Calculated properties

PBEsol run on polar orthorhombic (Pca21) Hf0.5Zr0.5O2 with Ce on 6.25% of the cation sites, (001) film at -1% biaxial strain, one quasi-random Hf15Zr15Ce2O64 cell, single domain, axis 1 the long one and 3 along the polarization as counted from fluorite (remark: not checked against measurements) finished: elastic constant C44 = 85 GPa, elastic constant C55 = 88 GPa, elastic constant C66 = 129 GPa
PBEsol run on polar orthorhombic (space group No. 29) ZrO2 co-substituted with Y (6.25% of cation sites) and Ce (3.12% of cation sites) plus compensating O-site vacancies (1.56% of O sites), zero stress, single Zr29Y2CeO63 SQS, single domain, axis 1 ∥ long axis, axis 3 ∥ P (fluorite reference) (remark: not checked against measurements) finished: elastic constant C44 = 73 GPa, elastic constant C55 = 71 GPa, elastic constant C66 = 101 GPa
r2SCAN+rVV10 run on HfO2 (polar orthorhombic Pca2₁) doped with Y on 6.25% of the cation sublattice and charge-balanced by vacancies on 1.56% of O sites, (111) film, -1% biaxial strain, Hf30Y2O63 SQS cell, single domain, axis 1 = long axis, axis 3 ∥ P (fluorite reference) (remark: not checked against measurements) finished: elastic constant C44 = 93 GPa, elastic constant C55 = 92 GPa, elastic constant C66 = 130 GPa
r2SCAN+rVV10 run on polar orthorhombic (Pca21) ZrO2 with Ge on 12.5% of the cation sites, with the dopants filling adjacent cation planes in turn, normal to the polar phase's a axis, stress-free, Zr28Ge4O64 cell, single domain, axis 1 the long one and 3 along the polarization as counted from fluorite (remark: not checked against measurements) finished: elastic constant C44 = 87 GPa, elastic constant C55 = 72 GPa, elastic constant C66 = 110 GPa
HSE06 run on polar orthorhombic (Pca21) ZrO2 with Sc on 3.12% of the cation sites and Cl on 1.56% of the anion sites, zero stress, single Zr31ScO63Cl SQS, single domain, axis 1 ∥ long axis, axis 3 ∥ P (fluorite reference) (remark: not checked against measurements) finished: elastic constant C44 = 86 GPa, elastic constant C55 = 79 GPa, elastic constant C66 = 117 GPa
HSE06 run on polar orthorhombic (Pca21) HfO2 with Si on 3.12% of the cation sites and Sn on 3.12% of the cation sites, zero stress, single Hf30SiSnO64 SQS, single domain, axis 1 ∥ long axis, axis 3 ∥ P (fluorite reference) (remark: not checked against measurements) finished: elastic constant C44 = 90 GPa, elastic constant C55 = 60 GPa, elastic constant C66 = 112 GPa
PBEsol run on polar ZrO2 (Pca2_1, No. 29) with 12.5% overall cation-site Y occupancy built up by successively filling adjacent cation layers parallel to the bc plane and 3.12% of the O positions left empty to compensate, fully relaxed Zr28Y4O62 supercell, single-domain, x_1 along the long axis and x_3 along P, with P referenced to fluorite (remark: not checked against measurements; the polar phase is strongly distorted) finished: elastic constant C44 = 64 GPa, elastic constant C55 = 59 GPa, elastic constant C66 = 83 GPa
PBEsol run on polar orthorhombic (space group No. 29) HfO2 co-substituted with Y (3.12% of cation sites) and Sc (3.12% of cation sites) plus compensating O-site vacancies (1.56% of O sites), zero stress, single Hf30YScO63 SQS, single domain, axis 1 ∥ long axis, axis 3 ∥ P (fluorite reference) (remark: not checked against measurements) finished: elastic constant C44 = 85 GPa, elastic constant C55 = 84 GPa, elastic constant C66 = 120 GPa
r2SCAN run on polar orthorhombic (Pca21) ZrO2 with Mg on 6.25% of the cation sites and compensating vacancies on 3.12% of the O sites, (111) film at 0% biaxial strain, one quasi-random Zr30Mg2O62 cell, single domain, axis 1 the long one and 3 along the polarization as counted from fluorite (remark: not checked against measurements) finished: elastic constant C44 = 66 GPa, elastic constant C55 = 64 GPa, elastic constant C66 = 89 GPa
r2SCAN run on ZrO2 (polar orthorhombic Pca2₁) doped with Sc on 6.25% of the cation sublattice and charge-balanced by vacancies on 1.56% of O sites, (111) film, +2% biaxial strain, Zr30Sc2O63 SQS cell, single domain, axis 1 = long axis, axis 3 ∥ P (fluorite reference) (remark: not checked against measurements) finished: elastic constant C44 = 70 GPa, elastic constant C55 = 47 GPa, elastic constant C66 = 87 GPa
LDA run on ZrO2 (polar orthorhombic Pca2₁) doped with Zn on 3.12% of the cation sublattice and charge-balanced by vacancies on 1.56% of O sites, zero stress, single Zr31ZnO63 SQS, single domain, axis 1 ∥ long axis, axis 3 ∥ P (fluorite reference) (remark: not checked against measurements) finished: elastic constant C44 = 79 GPa, elastic constant C55 = 82 GPa, elastic constant C66 = 117 GPa
HSE06 run on polar orthorhombic (Pca21) HfO2 with Zn on 9.38% of the cation sites and compensating vacancies on 4.69% of the O sites, stress-free, one quasi-random Hf29Zn3O61 cell, single domain, axis 1 the long one and 3 along the polarization as counted from fluorite (remark: not checked against measurements) finished: elastic constant C44 = 72 GPa, elastic constant C55 = 67 GPa, elastic constant C66 = 94 GPa